Calculations on one He atom in amorphous MgAl2O4 (at one cell's lowest site, centred 2.4 Å from the nearest atom of the undisturbed glass, closest contact He to O 2.46 Å, at rest) with r2SCAN+rVV10 (remark: a learned potential made the glass) yield a highest harmonic normal-mode frequency of the gas species with the glass network fixed of 410 1/cm, a 2nd highest guest harmonic frequency in the frozen-host approximation of 320 1/cm and an ω_harm of the guest (3rd highest mode, fixed host) of 220 1/cm. Calculations on one He atom in glassy CaMgSi2O6 (at rest in the lowest-energy site of one cell, centered 2.6 Å from the nearest atom of the pristine glass, shortest contact He–O 2.63 Å) with r2SCAN+rVV10 (remark: a learned potential made the glass) yield a highest harmonic normal-mode frequency of the gas species with the glass network fixed of 310 1/cm, a 2nd highest guest harmonic frequency in the frozen-host approximation of 220 1/cm and an ω_harm of the guest (3rd highest mode, fixed host) of 210 1/cm. With r2SCAN+rVV10, we obtain for one N2 molecule in glassy GeSe2 (at one cell's bottleneck, in a ring of 10 Ge and 10 Se atoms, centred 2.47 Å from the nearest atom of the undisturbed glass, closest contact N to Se 2.96 Å, at the transition state) (remark: a learned potential made the glass; the top is approximate, as no saddle converged) a highest harmonic normal-mode frequency of the gas species with the glass network fixed of 2470 1/cm, a 2nd highest guest harmonic frequency in the frozen-host approximation of 200 1/cm, an ω_harm of the guest (3rd highest mode, fixed host) of 150 1/cm, a 4th largest harmonic wavenumber of the guest species with the host immobilized of 110 1/cm and a 5th largest harmonic wavenumber of the guest species with the host immobilized of 90 1/cm. With r2SCAN+rVV10, we obtain for one NH3 molecule in glassy SiO2 (at one cell's bottleneck, in a ring of 11 Si and 11 O atoms, centred 2.2 Å from the nearest atom of the undisturbed glass, closest contact H to O 2.10 Å, at the transition state) (remark: a learned potential made the glass; a lower path may be missing) a highest harmonic normal-mode frequency of the gas species with the glass network fixed of 3690 1/cm, a 2nd highest guest harmonic frequency in the frozen-host approximation of 3620 1/cm, an ω_harm of the guest (3rd highest mode, fixed host) of 3510 1/cm, a 4th largest harmonic wavenumber of the guest species with the host immobilized of 1660 1/cm, a 5th largest harmonic wavenumber of the guest species with the host immobilized of 1640 1/cm and a 6th largest harmonic wavenumber of the guest species with the host immobilized of 1100 1/cm. Calculations on one CH4 molecule in glassy TiSi2O6 (at one cell's bottleneck, in a ring of 3 Ti, 4 Si and 7 O atoms, centred 2.17 Å from the nearest atom of the undisturbed glass, closest contact H to O 2.09 Å, at the transition state) with r2SCAN+rVV10 (remark: a learned potential made the glass) yield a 13th largest harmonic wavenumber of the guest species with the host immobilized of 330 1/cm and a 14th largest harmonic wavenumber of the guest species with the host immobilized of 270 1/cm.